| Formula | Space group | System | Method | Energy relative to the unstrained cell [meV/atom] | Mean in-plane stress, positive in tension [GPa] |
|---|---|---|---|---|---|
| potassium thallium tantalum selenide K$_{2}$TlTaSe$_{4}$ | I-42m, tetragonal | -1.2% (001) biaxial strain | PET-OMat-S (machine-learned potential) | 1.092 | -0.447 |
| RbPBr6 | C2/m | +3% biaxial strain in the (001) plane | DFT (LDA) | 3.143 | 0.518 |